First-principles data

According to r2SCAN, an O atom (bonded to 1 Ga and 2 Zn; 3.13 Å from the defect) at an O vacancy holding two H (charge 0; as two H on metals; the missing O was bonded to 1 In, 1 Ga and 1 Zn; nearest metals Ga at 2.0 Å, Zn at 2.2 Å, In at 2.2 Å, Ga at 3.0 Å and Zn at 3.7 Å) in amorphous InGaZnO4 of low density (4.75 g/cm³) (remark: such values missed their lab check; a learned potential made the glass) has a ¹⁷O quadrupole coupling constant (C_Q) of 5.49 MHz and an electric-field-gradient (EFG) asymmetry η of 0.15.